Calculated properties

Sr2Pd4As3Sb (space group P-4m2) by HSE -> calculated band gap 0.00 eV
GaI3Na2 (space group C2/c, monoclinic) by r²SCAN -> calculated band gap 2.95 eV
CTaTi2 (space group P6_3/mmc, hexagonal) by HSE03 -> calculated band gap 0.00 eV
Co3Fe4Ni (space group I4/mmm, tetragonal) by PBEsol+DMFT -> calculated band gap 0.00 eV